1. C3 S2 V4 (P$\bar{3}$m1, trigonal), compare: mixture: LDA against the same mixture relaxed again formation energy with respect to competing phases (LDA) 52 meV atom⁻¹
2. Fe3CrO6 (I-4m2): r²SCAN+U shear modulus 64 GPa, tensile modulus 170 GPa